Computed values

Task: estimate the RPBE on rescaled r2SCAN geometries result for a free-standing wire, 1.21 nm across and running along [110], of Ir-Al compound IrAl (Pm-3m, #221) (modeled as a periodic Al18Ir18 cell of 36 atoms) (remark: functionals differ widely on its moments).
Answer: electronic density of states at the Fermi energy, N(E_F) 0.899 states/(eV atom)

Task: estimate the RPBE ΔSCF on r2SCAN+rVV10 geometries result for a C atom (bonded to 2 H, C and I) of intact adsorbed EtI on clean Cu(111) surface (adsorbate coverage of 1.14 per nm²) (remark: its lab check passed, but had no case like this).
Answer: C 1s core-electron binding energy (CEBE) from E_F on a scale anchored to one measured line 284.31 eV

Task: estimate the ωB97M-V/SMD//B3LYP-D4 result for B–O cleavage of [B(OH)F2-OSiH3]⁻(aq) by HF2⁻(aq) (borosilicate glass cluster model) (with 3 extra water molecules treated explicitly, 1 mol L⁻¹ etchant, via a dissociative pathway) (remark: this method missed its lab check; continuum solvation is poor at so high a charge; rough, as its top isn't a saddle).
Answer: Δ‡G at 25 °C (greatest increase from the reactants or any preceding local minimum) 86.4 kJ mol⁻¹, log10 of the reaction rate per bond in 1/s from the Eyring equation at 25 °C with 1 M etchant -2.3 and Eyring log(k_2/M⁻¹ s⁻¹) per bond at 25 °C and infinite dilution -2.3

Task: estimate the r2SCAN+rVV10 result for the etch reaction LiF(s) + 2 pyridine(g) → LiF(py)2(g) (py = pyridine) of crystalline LiF (Fm-3m).
Answer: energy change of the overall reaction per etched atom 1.25 eV

Q: What does PBE0-D3(BJ) give for the gas-phase reaction Zr(NHMe)(OMe)3 → ZrH(OMe)3 + HN=CH2 (remark: not checked against measurements)?
A: The ΔrH(298 K) is 208.3 kJ mol⁻¹ and the ΔrS(298 K, 1 bar) is 146 J/(mol K).

Q: What does hybrid DFT (HSE06) give for Ge-site C in Ge4Se3S (P-1, #2) (alloy with ordered site occupancy, 2i crystallographic site with 3 adjacent selenium atoms, 2.55 Å away on average) (remark: a charge may not be stable)?
A: The ε(2+/+) − E_v is 0.16 eV and the E_c − ε(2+/+) is 1.32 eV.

Task: estimate the r2SCAN+rVV10 result for a pseudomorphic Pt overlayer on clean TaC(100) (remark: this method missed its lab check on wetting).
Answer: energy per atom to add ML 1, referenced to strain-free bulk metal (negative if wetting) 0.58 eV, ΔE per atom for adding monolayer 2 from unstrained bulk metal 0.11 eV, ΔE per atom for adding monolayer 3 from unstrained bulk metal 0.17 eV, γ(1 ML/substrate) − γ(bare substrate), with μ_metal = E_bulk 0.94 J m-2 and first-layer binding energy per atom with respect to isolated gas-phase atoms (positive if bound) 5.53 eV

Task: estimate the r2SCAN-D4//ωB97X-D3(BJ) result for the CFCCF + F channel of gas-phase C3F3 dissociation (parent molecule: trifluoropropargyl radical) (remark: not checked against measurements; a ground state's spin is unsure).
Answer: D_0 5.07 eV

Task: estimate the HSE06 on r2SCAN geometries (VASP) result for substitutional Fe on the Ga site at the (111) intrinsic stacking fault in gallium monoarsenide (F-43m, #216) (0 charge state, referenced to the corresponding site in the bulk) (remark: not checked against measurements).
Answer: E_seg (hexagonal stacking, 0.4 Å from the fault midplane toward the cation face) -0.034 eV and relative defect energy ΔE at a hexagonal (h) site 2.9 Å from the fault mid-plane towards the anion-polar face -0.028 eV

Q: What does HSE06 on r2SCAN geometries give for an O atom (bonded to 3 In and 1 Zn at 1.98 to 2.27 Å) in amorphous In-Ga-Zn oxide (In:Ga:Zn = 5:1:6) (defect-free, quenched sample 1) (remark: such values missed their lab check; a learned potential made the glass)?
A: The ¹⁷O quadrupole coupling constant (C_Q) is 2.89 MHz.

Q: What does B2GP-PLYP-D3(BJ)//ωB97X-D3(BJ) give for gas-phase dissociative attachment (e + GeCl(NH2)3 → NH2⁻ + GeCl(NH2)2) (remark: not checked against measurements)?
A: The thermochemical threshold E_th(0 K) is 3.04 eV.

Q: What does RPBE//rev-vdW-DF2 give for the Langmuir–Hinshelwood step SiI* + H* → HI* + Si* on Ni/Si-terminated NiSi(111) (remark: not checked against measurements)?
A: The reaction energy E_rxn, non-interacting separate adsorbates is 1.57 eV.